DFT results

Compound & Symmetry & Case & Method & Result \\
\hline
tetragonal IrPtSn$_4$ & P4/mmm, no. 123 & - & r2SCAN+rVV10 & N(E) within ~0.2 eV of E$_F$ 0.224 states/eV per atom \\
W$_2$Pt$_4$Ni$_3$ & - & (100)-oriented slab, film thickness ~8 Å, plane indexed on the ordered lattice, Pd replacing the outermost Ni atoms & r2SCAN meta-GGA & N(E) within ~0.2 eV of E$_F$ 0.748 states/eV per atom \\
NiAs-type BaO & P63/mmc & Lu substituting for Ba, 12.5% Lu & HSE06 hybrid DFT & calculated gap between the highest occupied and lowest unoccupied levels 0.000 eV \\
tetragonal Ba$_2$Pt$_3$AgSn$_4$ & P$\bar{4}$m2, no. 115 & neutral Sn vacancy (VSn) (site 3 of 3), 30-atom cell, μ$_i$ = μ$_i$(pure element) & PET-OMat-S (machine-learned potential) & E$_{form}$ 1.18 eV \\